bare Cu(111), surface Cu atom (bonded to H and 9 Cu; 0.1 Å above the adsorbate-free surface's top heavy atom) beside intact adsorbed SiHMe3, coverage 1.14 per nm² by r2SCAN+rVV10 → bond length d(Cu-H) 1.69 Å, minimum bond distance r_min(Cu–Cu) 2.52 Å, largest bonded Cu–Cu distance 2.54 Å